DFT results

an optimally tuned hybrid (PBE-based) predicts that Sr3InP3 in Pnma has an optimally tuned short-range exact-exchange fraction of 25.0 % and a Wannier spread Ω of the orbital used for tuning of 3.28 Å².